First-principles data

rhombohedral MoS<sub>2</sub>(0001) on YOF(0001) was studied in r2SCAN+rVV10, where its work of separation equals 0.27 J/m², its shortest distance across equals 3.01 Å and its interface dipole equals 0.08 eV. Within dielectric-dependent PBE0, La<sub>0.7</sub>Al<sub>0.3</sub>O<sub>1.5</sub>/4H-SiC (remark: a learned potential made the glass) is found to have a theoretical insulator gap of 5.506 eV. NbIr(110) on tetragonal HfO<sub>2</sub>(001) was studied in r2SCAN+rVV10 (remark: this method failed a lab check: work of separation), where its work of separation equals 2.21 J/m². Within r2SCAN+rVV10 with HSE06 band edges, Pmc21 AlInN2(100) [wurtzite (11-20)] on P63mc InN(10-10) is found to have a valence offset (film less substrate) of -0.85 eV and a conduction offset (film less substrate) of 0.98 eV. the ZrO<sub>2</sub>–crystalline Ru<sub>3</sub>Tc interface, with 7 O/nm² at the interface was studied in r2SCAN with HSE06 band edges (remark: a learned potential made the glass; doubtful), where its hole barrier equals 2.786 eV. Au(001) on WB(112) (α-MoB structure) was studied in r2SCAN+rVV10, where its work of separation equals 2.70 J/m², its work of adhesion (at most twice the metal's surface energy) equals 2.70 J/m², its contact angle equals 20 degrees and its spacing equals 1.91 Å. the HfO<sub>2</sub>–In<sub>3</sub>Ru interface was studied in r²SCAN (remark: a learned potential made the glass), where its work function of the parted electrode equals 4.030 eV and its unrelaxed work of separation equals 0.585 J/m². a Li contact to β-Ga<sub>2</sub>O<sub>3</sub>(010) was studied in r2SCAN with HSE06 band edges (remark: this method failed its lab check), where its electron barrier equals -0.11 eV and its hole barrier equals 4.29 eV. Within r2SCAN with hybrid band edges, Ba<sub>2</sub>Ga<sub>2</sub>O<sub>5</sub>/4H-SiC (remark: a learned potential made the glass) is found to have a hole barrier of 1.97 eV. Within r2SCAN+rVV10, Bi(0001)/BaWO<sub>4</sub>(001) (scheelite type) (remark: this method failed a lab check: a work of adhesion's change between two substrates) is found to have a work of separation of 0.28 J/m², a work of adhesion (at most twice the metal's surface energy) of 0.28 J/m² and a contact angle of 96 degrees. Within r²SCAN, the Al<sub>2</sub>O<sub>3</sub>–Ti<sub>3</sub>Hf interface (remark: a learned potential made the glass) is found to have a work function of the parted electrode of 3.564 eV and a unrelaxed work of separation of 3.956 J/m². Within r2SCAN with HSE06 band edges, a TaPt<sub>3</sub> contact to AlN(0001) (remark: this method failed its lab check) is found to have an electron barrier of 3.13 eV and a hole barrier of 2.48 eV. Within r2SCAN with HSE06 band edges, a ScGa contact to Si(111) (remark: this method failed its lab check) is found to have an electron barrier of 0.27 eV and a hole barrier of 0.85 eV. FeCo(110) on Bi<sub>12</sub>GeO<sub>20</sub>(110) was studied in r2SCAN+rVV10, where its shortest distance across equals 1.91 Å and its interface dipole equals 1.01 eV. Ni2Ge on 3C-SiC(110) was studied in r²SCAN, where its interface energy equals 2.23 J/m². Se(10-10)/trigonal La<sub>2</sub>O<sub>3</sub>(0001) was studied in r2SCAN+rVV10 with HSE06 band edges, where its valence offset (film less substrate) equals 0.97 eV and its conduction offset (film less substrate) equals -2.73 eV.